Computed values

We ran ωB97M-V/SMD//B3LYP-D4 with no outer waters on [Cu(OH)2(H2O)3] in aqueous solution (square pyramidal, doublet) and found that its lowest Cu–OH WBI is 0.29, its largest Wiberg index between copper and any coordinated OH⁻ is 0.30, its min. Cu–O(aqua) Wiberg bond order (WBO) is 0.06 and its largest Wiberg index between copper and any aqua ligand is 0.14.